With r2SCAN0, we obtain for Sr3SiO5 (P4/ncc) a calculated E_g (direct) of 6.84 eV, a mass density of 4.79 g/cm^3 and a ΔE vs. competing phases of 6 meV atom⁻¹. With HSE06 hybrid DFT, we obtain for La2MgB2O7 (P-421m) a calculated E_g (direct) of 6.52 eV, a calculated band-gap energy (incl. SOC) of 6.48 eV, a mass density of 5.10 g/cm^3 and a ΔE vs. competing phases of 48 meV atom⁻¹. Calculations on BaBi₂OF₁₀ (P1̄, triclinic) with HSE06 hybrid DFT yield a calculated E_g (direct) of 3.12 eV. With HSE06 hybrid DFT, we obtain for As4Te3S3 (P1) a calculated E_g (direct) of 1.39 eV. Calculations on CaGa₂P₂ (R3̄m, rhombohedral) with HSE06+D3 yield a calculated E_g (direct) of 1.67 eV, a mass density of 3.98 g/cm^3 and a ΔE vs. competing phases of -29 meV atom⁻¹. Experiment gives CaGa2P2 (hexagonal, P63/mmc) a density of 3.853 g/cm³ (single crystal, 200 K, X-ray density). With HSE06 hybrid DFT, we obtain for CuAlGe₂As₄ (I4̄, tetragonal) a calculated E_g (direct) of 0.95 eV, a mass density of 5.00 g/cm^3 and a ΔE vs. competing phases of -2 meV atom⁻¹. With HSE06 hybrid DFT, we obtain for AgGaSnSiP₄ (Pc, monoclinic) a calculated E_g (direct) of 1.49 eV and a calculated band-gap energy (incl. SOC) of 1.46 eV. With r2SCAN+U, we obtain for TiV₂O₆ (Cm, monoclinic) a calculated E_g (direct) of 1.20 eV. With HSE06 hybrid DFT, we obtain for Sb₂O₂ClF (P1̄, triclinic) a calculated E_g (direct) of 4.43 eV. With HSE06 hybrid DFT, we obtain for Li₃Ti₈Co₃Ni₆Sn₈ (R3m, rhombohedral) a calculated E_g (direct) of 0.81 eV. With HSE06 hybrid DFT, we obtain for BaSrSn (Pnma, orthorhombic) a calculated E_g (direct) of 0.46 eV and a calculated band-gap energy (incl. SOC) of 0.44 eV. With HSE06 hybrid DFT, we obtain for ordered Mg₀.₅Zn₀.₅S (P3m1, trigonal) a calculated E_g (direct) of 3.27 eV, a mass density of 3.28 g/cm^3 and a ΔE vs. competing phases of 96 meV atom⁻¹.